Computed values

SrBaF4 in P4/mmm / WC / formation energy: -3.88 eV per atom
ordered Li$_{3}$SCl$_{0.5}$I$_{0.5}$ in P4/mmm / PBE / hole mass (harmonic mean over directions): 0.937 m_e
BiGaSe2Te, sheet, on the lattice of BiSbSe2Te / HSE06@PBE (remark: doubtful) / ionization potential: 6.28 eV
TiCrC in R3m / PBEsol / density of states within about 0.2 eV of the Fermi level: 0.837 states/eV per atom / mean Fermi velocity: 2.362 10⁵ m/s
NiCu$_{3}$ in Pmmm, -2.4% equibiaxial strain in (001) / PBE / volume: 11.4 Å³ per atom
Re$_{3}$Co$_{5}$ in Pmm2, +2.4% equibiaxial strain in (010) / PBEsol / density of states within about 0.2 eV of the Fermi level: 1.045 states/eV per atom / spin polarisation near the Fermi level: -19.67 % / largest spin moment on one atom: 1.359 μB / mean in-plane stress, positive in tension: 12.08 GPa
Gd$_{11}$Ni$_{4}$Ag$_{9}$ in Cmmm / PBE+U / net magnetic moment: 3.43 μB per atom
antifluorite sodium oxide, +0.8% equibiaxial strain in (110) / GW (G0W0 from LDA) / theoretical smallest direct gap: 3.981 eV
ordered Ti$_{0.5}$Zr$_{0.5}$N in P4/mmm, at a pressure of 2 GPa / PBEsol+SOC / density of states within about 0.2 eV of the Fermi level: 0.415 states/eV per atom / mean Fermi velocity: 7.360 10⁵ m/s
Ta4CN in P31m / PBE (remark: doubtful: it includes the strain energy of another functional's geometry) / formation energy: -0.84 eV per atom
vanadium-gallium (V$_{3}$Ga) in P6$_{3}$/mmc / LDA / density of states within about 0.2 eV of the Fermi level: 1.806 states/eV per atom / largest spin moment on one atom: 0.000 μB
Eu$_{2}$Ir$_{3}$Pb$_{5}$ in Cmc2$_{1}$ / PBE+U / lattice constant a: 4.624 Å / lattice constant b: 28.03 Å / lattice constant c: 7.620 Å